First-principles data

Task: estimate the r²SCAN+SOC result for a neutral vacancy on the Ge sublattice (V_{Ge}) (next to 4 Si) in SiGe (No. 146) (32-atom supercell, Si-rich conditions) (remark: doubtful: it includes the strain energy of another functional's geometry).
Answer: formation enthalpy 2.2 eV

Task: estimate the PET-OMAD-S (machine-learned potential) result for a neutral vacancy on the C sublattice (V_{C}) in Y2Sc2CSb2 (No. 139) (35-atom simulation cell, with respect to the elemental phases).
Answer: formation enthalpy 1.8 eV

Q: What does optB88-vdW give for a neutral Bi antisite on the La site (Bi_{La}) in LaBiO3 (No. 148) (30-atom simulation cell, with respect to the elemental phases) (remark: doubtful: it includes the strain energy of another functional's geometry)?
A: The formation enthalpy is 5.9 eV.

Q: What does rSCAN give for a neutral Si antisite on the Sn site (Si_{Sn}) (site 2 of 3) in Sn3Ge2Si3 (No. 25) (32-atom simulation cell, with respect to the elemental phases)?
A: The formation enthalpy is 0.0 eV.

Q: What does DFT-HSE06 give for a neutral In antisite on the Al site (In_{Al}) (site 3 of 6) in InAl6P4As3 (No. 160) (42-atom simulation cell, with respect to the elemental phases)?
A: The formation enthalpy is 0.7 eV.

Task: estimate the OFR2 result for a neutral vacancy on the Cu sublattice (V_{Cu}) (next to 8 Al and 3 Co) in RuCoCu2Al6 (No. 156) (30-atom simulation cell, with respect to the elemental phases) (remark: doubtful: it includes the strain energy of another functional's geometry).
Answer: formation enthalpy 1.3 eV

Q: What does DFT-PBEsol give for a neutral vacancy on the Nb sublattice (V_{Nb}) in Sr3Nb2O7 (No. 139) (24-atom simulation cell, with respect to the elemental phases)?
A: The formation enthalpy is 5.9 eV.

Q: What does DFT-HSE06 give for a neutral P-on-Ga antisite (site 1 of 2) in InGa6P7 (R3) (28-atom cell, from the pure elements) (remark: doubtful: it includes the strain energy of another functional's geometry)?
A: The formation enthalpy is 3.3 eV.

Task: estimate the DFT-PBEsol result for a neutral interstitial N atom (N_{i}) in Sr2MgZn4Si3 (No. 115) (30-atom simulation cell, with respect to the elemental phases).
Answer: formation enthalpy -0.1 eV

Q: What does DFT-PBEsol give for a neutral Sn antisite on the S site (Sn_{S}) (next to 3 Sn) in a sheet of HfSn2S3Se3 (27-atom simulation cell, with respect to the elemental phases)?
A: The formation enthalpy is 1.2 eV.

Q: What does DFT (LDA) give for a neutral S vacancy (site 2 of 2) in In6TeS2Se3 (Cm) (36-atom cell, from the pure elements) (remark: doubtful: it includes the strain energy of another functional's geometry)?
A: The formation enthalpy is 2.7 eV.

Q: What does LAK give for a neutral P antisite on the Sb site (P_{Sb}) in Al7P4Sb3 (No. 146) (42-atom simulation cell, with respect to the elemental phases) (remark: doubtful: it includes the strain energy of another functional's geometry)?
A: The formation enthalpy is -1.1 eV.

Q: What does MACE-MPA-0 (machine-learned potential) give for a neutral Ta antisite on the Al site (Ta_{Al}) (next to 5 Al, 8 Fe and 1 Ta) in TaFe4Al3 (No. 123) (32-atom simulation cell, with respect to the elemental phases)?
A: The formation enthalpy is 0.1 eV.

Q: What does PET-MAD-S 1.6 (machine-learned potential) give for a neutral interstitial H atom (H_{i}) in La2Cr2C3 (No. 12) (28-atom simulation cell, with respect to the elemental phases)?
A: The formation enthalpy is -0.5 eV.

Task: estimate the PET-OMat-S (machine-learned potential) result for a neutral Pd antisite on the Pt site (Pd_{Pt}) (next to 8 Fe and 4 Pt) in Fe5Pt4Pd (No. 12) (30-atom simulation cell, with respect to the elemental phases).
Answer: formation enthalpy 0.3 eV

Q: What does DFT-PBEsol give for a neutral vacancy on the Al sublattice (V_{Al}) (site 1 of 2) in PdAl3 (No. 62) (32-atom supercell, Pd-rich conditions) (remark: doubtful)?
A: The formation enthalpy is 0.7 eV.